DFT results

Formula, System, Theory, Remark, Result
CH₃N(CH₂)CH₂CH(CH₃)O adsorbed on θ-CuAl₂(101) (Al/Cu-terminated), -, rev-vdW-DF2, the surface itself rearranges, shortest C–Al bond length between adsorbate and surface 2.05 angstrom; shortest N–Al bond length between adsorbate and surface 2.17 angstrom; shortest O–Al bond length between adsorbate and surface 1.86 angstrom; length of the longest C-N bond within the adsorbed species 1.51 angstrom; longest C–C bond in the adsorbed species 1.53 angstrom; intramolecular C–O bond length of the adsorbed species 1.45 angstrom
CH3CH(CH3)NCHCH adsorbed on Al-terminated NiAl(100), -, rev-vdW-DF2, -, shortest C–Al bond length between adsorbate and surface 2.04 angstrom; shortest N–Al bond length between adsorbate and surface 1.95 angstrom; longest C–C bond in the adsorbed species 1.53 angstrom; length of the longest C-N bond within the adsorbed species 1.49 angstrom
Al(iPr-amd)(C₂H₅)₂ adsorbate on the Al-terminated (10-11) surface of Ni₂Al₃, "iPr-amd: N,N'-diisopropylacetamidinate", rev-vdW-DF2, "some starts fell apart, so it may be short-lived", shortest C–Al bond length between adsorbate and surface 2.07 angstrom; shortest N–Al bond length between adsorbate and surface 2.04 angstrom; length of the longest Al-C bond within the adsorbed species 2.49 angstrom; longest C–C bond in the adsorbed species 1.54 angstrom; length of the longest Al-N bond within the adsorbed species 2.00 angstrom; length of the longest C-N bond within the adsorbed species 1.58 angstrom
CH₃ adsorbed on the Al-terminated Al₃Ta(110) surface pre-covered by 17.2 F nm⁻², 1.4 nm² cell, rev-vdW-DF2, the surface itself rearranges; the layer rearranges into a lower form than its reference; an adsorbed state may be short-lived; the layer has a lower arrangement that the search missed; may include a further rebuilding of the surface; the layer is metastable, shortest C–Al bond length between adsorbate and surface 1.93 angstrom; intramolecular C–H bond length of the adsorbed species 1.10 angstrom
CH2CHCH adsorbed on Al/Ir-terminated IrAl(110) precovered with 3.9 Al per nm², 1.02 nm² cell, rev-vdW-DF2, -, shortest C–Al bond length between adsorbate and surface 1.94 angstrom; intramolecular C–H bond length of the adsorbed species 1.10 angstrom; longest C–C bond in the adsorbed species 1.48 angstrom
HiPr-amd adsorbed on Al/Cu-terminated η2-CuAl(001) (axes b < c < a), "HiPr-amd: N,N'-diisopropylacetamidine", rev-vdW-DF2, -, shortest C–Al bond length between adsorbate and surface 2.09 angstrom; shortest N–Al bond length between adsorbate and surface 1.88 angstrom; longest C–C bond in the adsorbed species 1.54 angstrom; length of the longest C-N bond within the adsorbed species 1.61 angstrom